First-principles data

(101)-oriented Cu$_{2}$MgSnTe$_{4}$ surface (I-42m, no. 121), outermost layer half a layer of Mg, subsurface Te, from the bulk band edges by DFT-HSE06 -> conduction band minimum below the vacuum level 4.69 eV